DFT (PBEsol) gives a (110)-oriented film of strontium fluoride (SrF2) (around 8 Å in thickness) an electron affinity of 0.93 eV.

DFT (PBE) gives a (001) slab of B1 LiCl (d_slab = 7.7 Å) an electron affinity of 1.19 eV.

DFT (PBEsol) predicts that a (001) slab of rock-salt CaS [#225] (d_slab = 8.5 Å) has an electron affinity of 2.47 eV.

Experimentally, MgO (Fm-3m) has an electron affinity of 1 eV. PW91 predicts that a (001) slab of B1 MgO (d_slab = 12.6 Å) has an electron affinity of 1.64 eV.

RPBE predicts that a 2D slab of Mo3Se2S4 has an electron affinity of 3.98 eV.

LAK gives a 2D slab of platinum sulfide (PtS2) [#164] (2-layer slab) an electron affinity of 4.72 eV.

DFT (PBEsol) gives a (11-20) slab of La2O2Se [#164] (d_slab = 6.1 Å) an electron affinity of 2.01 eV.

DFT (r2SCAN) gives a 2D slab of SnCdSSe [#160] (3-layer slab) (remark: doubtful) an electron affinity of 4.34 eV.

PBEsol+D3 gives a 2D slab of TlGa3Ge4Te4 [#8] (2-layer slab) (remark: doubtful) an electron affinity of 4.29 eV.

DFT (PBE) gives a 2D slab of tungsten sulfide (WS2) an electron affinity of 3.89 eV.

As measured, the (110) surface of GaSb (F-43m) has an electron affinity of 4.06 eV (single crystal, (110) face, photoelectric threshold minus gap). DFT (PBE) predicts that a (110) slab of zinc-blende GaSb [#216] (d_slab = 13.2 Å) has an electron affinity of 4.08 eV.

DFT (PBEsol) predicts that a (100) slab of indium gallium sulfide (InGaS2) [#31] (d_slab = 3.8 Å) has an electron affinity of 4.56 eV.

DFT (PBEsol) gives a (010) slab of zirconium titanium oxide (ZrTiO4) [#7] (d_slab = 9.9 Å) an electron affinity of 3.97 eV.

HSE06@PBE gives a (101) slab of defect stannite ZnIn2Se4 (d_slab = 15.7 Å) an electron affinity of 4.74 eV.

PBE+D3(BJ) predicts that a (11-20) slab of wurtzite MgTe (d_slab = 20.5 Å) has an electron affinity of 3.24 eV.

HSE06+D3(BJ) predicts that a 2D slab of Zn2PI [#160] (4-layer slab) (remark: doubtful: the run may have ended in a false, metastable or unconverged electronic or spin state) has an electron affinity of 2.70 eV.